Calculated properties

α-GaN, complex of a substitutional Mn impurity at the Ga site and a substitutional B impurity at the Ga site, +1 charge state, S = 3/2, symmetry close to C1; r2SCAN on HSE06 geometries; summed spin population Σρ(B): 0.02 electrons; summed spin population Σρ(Ga): 0.10 electrons; summed spin population Σρ(Mn): 2.93 electrons; summed spin population Σρ(N): -0.05 electrons
Al$_{2}$O$_{3}$ film on the As-terminated In$_{0.5}$Ga$_{0.5}$As(001) substrate, As atom (bonded to 1 As at 2.49 Å, 1 Ga at 2.53 Å and 2 In at 2.67 Å; 2.4 Å from the defect's centre; 6.9 Å into the In0.5Ga0.5As from the interface) at a Ga vacancy (charge +1; 8.4 Å into the In0.5Ga0.5As from the interface) in a stack; HSE (remark: one small model of the interface; the alloy is an ordered stand-in; atoms move off their sites); net charge on As from ground-state IAO population analysis: -0.10 e
bare m-HfO$_{2}$(-111) surface, surface O atom (bonded to 3 Hf, and to Hf of the adsorbate; 0.3 Å below the adsorbate-free surface's top heavy atom) beside intact adsorbed HfI4, coverage = 0.76/nm2; HSE06 ΔSCF on r2SCAN+rVV10 geometries (remark: its lab check passed, but had no case like this); O 1s binding energy (referenced to the vacuum level of the adsorbate-free surface, calibrated to one measured line): 535.51 eV; O 1s binding energy shift relative to the substrate peak: 0.03 eV
an O vacancy holding one H in amorphous In-Ge oxide (In:Ge = 5:1); HISS (remark: a learned potential made the glass; not checked against measurements; some of its traps are shallow in r2SCAN, and may ionise in a larger cell); site-to-site standard deviation of the +1/-1 thermodynamic transition level: 0.45 eV; SD of the (+1/-1) CTL over sites, with any downhill hop taken in both charge states: 0.38 eV
diffusion of the pair of substitutional As and a vacancy on Si sites in bulk C11b MoSi2; r²SCAN (remark: not checked against measurements); barrier to migration: 0.91 eV
CHCHCHCCH adsorbate on NiAl(100), Al-terminated; RPBE//rev-vdW-DF2 (remark: the same calculation in rev-vdW-DF2 missed its lab check); formation energy with CH$_{4}$(g) and H$_{2}$(g) as reference states: 5.66 eV
SiO$_{2}$ on the {0001} faces of 4H-SiC (structural model 4), regular C-C bond with added O (charge +2; 0.9 Å into the 4H-SiC from the interface at the Si face (0001) of 4H-SiC; nearest its centre are C at 1.1 Å, C at 1.1 Å and H at 1.7 Å) in a stack; PBEsol on HSE06 geometries (remark: atoms' shifts narrowly missed their lab check; one small model of the interface; atoms move off their sites; the passivant doesn't stay bonded at the defect; a bond of the stack has broken; the named bond stays whole, and another breaks); initial-state Si 2p binding energy shift due to the defect, for a single atom 3.6 Å from the defect centre: 0.89 eV; initial-state O 1s binding energy shift due to the defect, for a single atom 4.0 Å from the defect centre: 0.82 eV; initial-state C 1s binding energy shift due to the defect, for a single atom 4.0 Å from the defect centre: 0.87 eV; initial-state C 1s binding energy shift due to the defect, for a single atom 4.1 Å from the defect centre: 0.88 eV; initial-state C 1s binding energy shift due to the defect, for a single atom 4.3 Å from the defect centre: 0.62 eV; initial-state C 1s binding energy shift due to the defect, for a single atom 4.4 Å from the defect centre: 0.70 eV
amorphous In-Ga-Zn oxide (In:Ga:Zn = 2:1:2), O atom (neighbours Ga at 1.89 Å (which has 4 O), Ga at 1.90 Å (5 O), In at 2.33 Å (6 O), In at 2.48 Å (6 O)), defect-free, quenched sample 7; r²SCAN (remark: not checked against measurements; a learned potential made the glass); initial-state O 1s binding energy relative to the average for oxygen in the defect-free film: 0.79 eV
single Pt atom adsorbed at the B step edge (triangular microfacet) of Rh(111); transition-state theory on RPBE with PBEsol's prefactor (remark: the same calculation in r2SCAN+rVV10 missed its lab check on barriers); terrace hopping rate per path at 25 °C: 7.3e+08 s⁻¹; terrace hopping rate per path at 100 °C: 3.4e+09 s⁻¹; terrace hopping rate per path at 250 °C: 1.9e+10 s⁻¹; terrace hopping rate per path at 400 °C: 5.1e+10 s⁻¹
non-crystalline In–Ga–Zn oxide with [In]:[Ga]:[Zn] = 2:1:3, O atom (bonded to 2 In, 1 Ga and 1 Zn; 3.87 Å from the defect) at interstitial H (charge -1; as H on metal; nearest metals In at 1.9 Å, In at 2.5 Å, In at 2.5 Å, Zn at 2.5 Å and Ga at 2.7 Å); LAK on r2SCAN geometries (remark: such values missed their lab check; a learned potential made the glass; usually not the lowest form at this charge); ¹⁷O NMR quadrupolar coupling parameter C_Q: 3.14 MHz
Os in P6$_{3}$/mmc, interstitial C atom, P_CH$_{4}$ = P_H$_{2}$ = 1 bar, solid solution only, compounds not considered; r²SCAN (remark: this method missed its lab check on heats of solution); log₁₀ solubility of C (C/host atomic ratio) at 100 °C: -50.8; log₁₀ solubility of C (C/host atomic ratio) at 400 °C: -25.9; log₁₀ solubility of C (C/host atomic ratio) at 800 °C: -14.1
2H-MoS2 (P63/mmc) with Br on 1% of the S sites (3.7×10²⁰ cm⁻³), bulk layered crystal, periodic array of neutral dopants, at the undoped r2SCAN+rVV10 lattice, site symmetry m, no spin-orbit coupling; r2SCAN on r2SCAN+rVV10 geometries (remark: not checked against measurements; another form is close in energy, and other methods may prefer it); dopant-induced VB edge shift (host-core reference): -0.007 eV; unfolded spectral weight of the valence band maximum: 99 %; Br character of the VBM: 0.1 %; VB edge exchange splitting (minority spin minus majority spin): 0.011 eV; dopant-induced CB edge shift (host-core reference): -0.021 eV; Bloch spectral weight of the CB edge: 80 %
HfZrO4 in Pc, vacancy of O next to a vacancy of O, on the O site with 2 Hf + 2 Zr neighbours at a mean 2.19 Å and the O site with 2 Hf + 2 Zr neighbours at a mean 2.19 Å, net spin 0 μB at charge 0 and 1 μB at charge -1, in a metastable form at charge 0; DD-r2SCAN + one-dimensional multiphonon theory with HSE06 coupling (remark: one charge is never the lowest (negative U); from an extrapolated curve; such values missed their lab check badly, and real capture can be far faster); electron capture cross-section σ$_{n}$ at 300 K via direct multiphonon emission, defect charge q = 0 before capture: 2.9e-15 cm²
non-crystalline InGaZnO$_{4}$ formed by cooling at 3 kelvin per picosecond, O atom (bonded to 2 In, 1 Ga and 1 Zn; 3.12 Å from the defect) at an O vacancy (charge +2; the missing O was bonded to 2 Ga and 2 Zn; nearest metals Ga at 2.1 Å, Zn at 2.2 Å, Zn at 2.3 Å, Ga at 2.4 Å and In at 3.4 Å); LAK on r2SCAN geometries (remark: such values missed their lab check; a learned potential made the glass); ¹⁷O NMR quadrupolar coupling parameter C_Q: -2.33 MHz
non-crystalline In–Ga–Zn oxide with [In]:[Ga]:[Zn] = 4:1:1, O atom (bonded to 1 In and 2 Ga; 2.21 Å from the defect) at interstitial H (charge +1; as a hydroxyl; nearest metals Zn at 2.4 Å, Zn at 2.5 Å, In at 2.6 Å, Ga at 2.6 Å and Ga at 2.8 Å); r²SCAN (remark: such values missed their lab check; a learned potential made the glass); ¹⁷O NMR quadrupolar coupling parameter C_Q: 5.47 MHz; asymmetry parameter of the nuclear quadrupole interaction: 0.75
Q³ α-cristobalite SiO$_{2}$(101) surface (4.9 SiOH nm⁻²), band of the Hf-Cl stretch of Cl bonded to Hf (2 modes per cell) at the reacting site after the step O-HfCl3* + H2O2 → O-HfCl2(OOH)* + HCl (earlier: HfCl4 binds at O-H and loses Cl as HCl), simulation cell of 1.6 nm²; HSE06-D3(BJ) (remark: such values missed their lab check in r2SCAN+rVV10; the product may have lower forms; less sure, as it couples to atoms that were held); intensity-weighted average harmonic wavenumber: 356 cm-1
amorphous In-Zn oxide (In:Zn = 1:1), In atom (bonded to 5 O; 2.70 Å from the defect) at an O vacancy (charge +2; the missing O was bonded to 2 In and 2 Zn; nearest metals In at 2.2 Å, Zn at 2.3 Å, Zn at 2.5 Å, In at 2.7 Å and Zn at 2.9 Å); LAK on r2SCAN geometries (remark: such values missed their lab check, which had only other elements; a learned potential made the glass; includes a lasting rearrangement of the glass); ¹¹⁵In NQCC (C_Q): -154 MHz
Cl adatom on the Ni-terminated (100) facet of δ-Ni$_{2}$Si, with lattice parameters b < a < c and 2.9 CH$_{2}$CHCH$_{2}$ per nm² preadsorbed, A = 1.05 nm²; RPBE//rev-vdW-DF2 (remark: the same calculation in rev-vdW-DF2 missed its lab check on clean surfaces); adsorption energy E$_{ads}$ (negative = bound): -2.69 eV; change in E$_{ads}$ with respect to the pristine surface (positive = less strongly bound): 0.39 eV
Ta at the Σ9 (114)[1-10] symmetric tilt grain boundary in bcc W, 1.17 solute atoms per nm²; RPBE (remark: the same calculation in r2SCAN missed its lab check); E$_{seg}$ at the most stable site (reference: most stable site in bulk W, negative = bound): -0.62 eV
pristine Co(0001), band of the symmetric Co-Cl stretch of Cl bonded to three Co (mixed with the motion of the slab's own bonds; one mode per cell) at the reacting site after the step MoOCl4 → MoOCl3* + Cl*, simulation cell of 0.8 nm²; r2SCAN+rVV10 (remark: such values missed their lab check in r2SCAN+rVV10; the product may have lower forms); harmonic vibrational wavenumber ν̃: 316 cm-1
the reaction N2O* → NO* + N* on Mo(110) precovered with 2.3 acac per nm², 1.75 nm² cell, acac: acetylacetonate; harmonic transition-state theory on RPBE//rev-vdW-DF2 (remark: the layer rearranges into a higher form than its reference, and a lower one may exist; an adsorbed state may be short-lived; it may split as it lands; the layer has a lower arrangement that the search missed; the barrier may be too high, as the path starts above the reactants' lowest state); log10 of the forward rate constant in s⁻¹ at 200 °C: 6.1; log10 of the forward rate constant in s⁻¹ at 300 °C: 7.3; log10 of the forward rate constant in s⁻¹ at 400 °C: 8.2
HfN in Fm-3m, Be diffusion by exchange with a vacancy, N-site substitutional–vacancy pair, vacancy also on the N site; optB86b-vdW on r2SCAN geometries (remark: the same calculation in r2SCAN missed its lab check); activation energy of diffusion at a fixed vacancy concentration: 3.73 eV
regular Si atom (as a self-trapping site) near the interface of SiO2 on Si(001) (model 3), 3.4 Å from interface 2 in a-SiO$_{2}$, coordinated by 4 O; HSE (remark: one site in one model; shallow levels aren't counted); stable defect charge state q from VBM to CBM of Si: 0.00 e
TaB$_{2}$ in P6/mmm, interstitial Sb diffusion; r²SCAN (remark: not checked against measurements; the ideal crystal is unstable in this method); E$_{m}$ in the (001) plane: 1.96 eV; upper bound on the 3D migration barrier: 4.81 eV; dissolution energy of Sb at the rate-limiting saddle point (reference: bulk antimony): 16.37 eV